Q: What does MS2 give for SnCsSb (space group P3m1)?
A: The calculated energy band gap is 0.29 eV.